Formula  Symmetry  Case  Functional  Result
Ni$_{9}$Co$_{2}$Mn  P4/mmm, no. 123  P = 4 GPa  WC  spin polarisation near the Fermi level -58.99 %; largest spin moment on one atom 3.288 μB
Fe$_{2}$MnTi$_{3}$  P4/mmm, no. 123  -  AM05  spin polarisation near the Fermi level -29.99 %